First-principles data

Sc₂SbTe in P4/mmm, no. 123 by DFT (PBEsol) → ΔHf -1.1 eV/atom
hexagonal-diamond germanium in P6₃/mmc, no. 194, uniaxially strained by +1% along [11̄00] by r2SCAN meta-GGA → strain energy Es 0.981 meV atom⁻¹, σ_uniaxial (tensile > 0) 1.326 GPa
ZrCu₂ in Cmcm, no. 63 by HSE06 hybrid DFT → ΔHf 0.0 eV/atom
Au₂Ga₂Te₃Se in C2, no. 5, biaxially strained by -1.2% in the (001) plane by DFT (PBEsol) (remark: without LO-TO splitting) → top zone-centre optical mode 219 cm^-1
MgAgInTe₃ in Cm, no. 8 by HSE03 → theoretical minimum direct band gap 1.044 eV, G_VRH 13.63 GPa, Young's modulus E in the Hill approximation 36.50 GPa, Poisson's ratio νH in the Hill approximation 0.339, isotropic aggregate VP 3.313 km/s, transverse wave speed cT in a polycrystalline solid 1.636 km/s
TiRh2 in Cmmm, +1% biaxial strain in the (001) plane by r2SCAN meta-GGA → a 3.882 angstrom, unit-cell edge length b 12.04 angstrom, unit-cell edge length c 3.688 angstrom, ρ_calc 9.776 g/cm3, mean nearest-neighbour (NN) spacing 2.642 angstrom, smallest first-neighbour distance of rhodium 2.604 angstrom
ZnSc2O4 in Fd-3m by rigid-ion Morse (force field) → volume per atom 12 A^3/atom
Ti₅MoCN₅ in P3m1, no. 156 by SevenNet-0 (machine-learned potential) → bulk modulus B0 279 GPa